DFT results

DFT (r2SCAN) run on hexagonal Ti4AlC2Bi (space group P-6m2) finished: bulk modulus = 134 GPa
DFT (r2SCAN) run on orthorhombic CeRh2Si (space group Cmcm) finished: states at the Fermi level per eV per atom of its element (Ce 5d) = 0.36, states at the Fermi level per eV per atom of its element (Ce 4f) = 2.60, states at the Fermi level per eV per atom of its element (Rh 4d) = 0.27, states at the Fermi level per eV per atom of its element (Si 3p) = 0.18
r2SCAN+rVV10 run on Rb2LiInP2 (space group Ibam) finished: electron mass (along c) = 0.22 m_e, electron mass (along b) = 0.24 m_e, electron mass (along a) = 0.24 m_e
DFT (r2SCAN) run on V7Al (space group R-3m) finished: bulk modulus = 126 GPa